{"compound": "bilayer of α-In2Se3-type Ga2S3 (fourfold side up) on α-In2Se3-type Ga2S3 (fourfold side down) in AbBcA CaBbC stacking", "system": "sites lettered from the bottom, anions in capitals", "method": "HSE06-D3(BJ) on r²SCAN+rVV10 geometries", "remark": "not checked against measurements; sensitive to the layer spacing, which this method didn't relax", "energy relative to AbBcA BcAaB stacking [meV per unit cell]": 9.44}